Computed values

Sc2BiTe in Pbcm, #57 by r²SCAN+rVV10 -> cell volume per atom 26 Å³ per atom
ZrAgZn in C2/m by r2SCAN meta-GGA -> imaginary part of the interband dielectric function at 3 eV 12, imaginary part of the interband dielectric function at 5 eV 7.2
Ca2InBi5 in Cmmm, #65 by r²SCAN+rVV10 -> formation energy -0.4 eV atom⁻¹
LaCu2Ga2 in I4/mmm by r2SCAN meta-GGA -> spectral position of the reflectivity minimum 510 nm, dip reflectance 42 %
Tl2NiAs2O6 in P-1, #2 by r²SCAN+U+rVV10 -> energy above the ground-state hull 168 meV atom⁻¹, density ρ 6.51 g cm⁻³, SOC-corrected formation energy -1.099 eV atom⁻¹
Ca3RhC4 in C2/m, #12 by r2SCAN meta-GGA -> Ca-3d N(E_F) per eV per Ca atom 0.22, Rh-4d N(E_F) per eV per Rh atom 0.14, C-2p N(E_F) per eV per C atom 0.14
Ba2PrRuO6 in Fm-3m, #225, 99Ru Mössbauer effect by r2SCAN meta-GGA -> Ru IS vs. Ru metal 0.11 mm/s, e²qQ for Ru 0.00 mm/s, V_zz(Ru) 0.029 ×10²¹ V/m², η_Q(Ru) 0.00
Ba2MgIn3 in Fmmm, #69 by r2SCAN meta-GGA -> optical absorption per unit volume of a small spherical particle in water between 400 and 700 nm 24 μm²/μm³, optical absorption per unit volume of a small spherical particle in water between 700 and 1350 nm 6.8 μm²/μm³
YMgCu2Ga2 in P-3m1, #164 by r2SCAN meta-GGA -> optical absorption per unit volume of a small spherical particle in water between 400 and 700 nm 22 μm²/μm³, optical absorption per unit volume of a small spherical particle in water between 700 and 1350 nm 4.4 μm²/μm³
Tl3TbBi2Se6 in C2/m, #12 by r²SCAN+rVV10 -> electron effective mass for density of states calculations 0.29 mₑ, effective DOS N_c (T = 300 K) 3.9e+18 per cm³, splitting between the lowest and second-lowest conduction bands 0.78 eV, hole effective mass m_p* 0.80 mₑ, density of states effective mass of holes 1.0 mₑ, valence band effective density of states N_v at 300 K 2.5e+19 per cm³
Ba3Sc2Sb4 in C2/m, #12 by r²SCAN+rVV10 shifted to the HSE06 gap -> RI at 589 nm (close to the ab-plane normal) 2.98, n_b(589 nm) 3.21, refractive index at 589 nm for light polarized at 5° to a 3.92
Pa3Sb4 in I-43d, #220 by r²SCAN+rVV10 -> volume scaling exponent of the magnetic moment 1.05, B 82.2 GPa